Q: What does HSEsol give for calcium ferrite-type MgAl2O4 (Pnma)?
A: The theoretical direct band gap is 7.32 eV, the density is 4.03 g/cm^3 and the decomposition energy ΔE$_{d}$ (compound minus competing phases) is 83 meV atom⁻¹.
When MgAl2O4 (spinel, Fd-3m) is measured, the density is 3.6 g/cm³ (296 K).

Task: estimate the r²SCAN result for RbIn$_{3}$Ga$_{2}$O$_{8}$ (R$\bar{3}$m, rhombohedral).
Answer: density 6.55 g/cm^3 and energy of cohesion 4.48 eV/atom

Task: estimate the r²SCAN+rVV10 result for Cs2TaNiAs2 (P-4m2).
Answer: E$_{exf}$ per unit area 18.8 meV/Å^2

Task: estimate the r²SCAN+rVV10 result for Cs2MgTe2 (Pnnm).
Answer: density 3.85 g/cm^3 and energy of cohesion 2.83 eV/atom

Task: estimate the r²SCAN result for CuNbO$_{3}$ (C2/c, monoclinic).
Answer: density 4.71 g/cm^3, decomposition energy ΔE$_{d}$ (compound minus competing phases) 47 meV atom⁻¹ and energy of cohesion 5.90 eV/atom

Q: What does r²SCAN+rVV10 give for Cs$_{4}$Bi$_{2}$O$_{5}$(10$\bar{1}$) (P2$_{1}$/m, monoclinic)?
A: The surface formation energy is 0.26 J m⁻².

Q: What does r²SCAN give for TmTiGe (P4/nmm, tetragonal)?
A: The density is 7.91 g/cm^3, the decomposition energy ΔE$_{d}$ (compound minus competing phases) is -52 meV atom⁻¹ and the Fermi-level density of states is 0.40 per eV per atom.

Task: estimate the r²SCAN result for Sc$_{3}$ZrN (P6$_{3}$/mmc, hexagonal).
Answer: bulk elastic modulus 89 GPa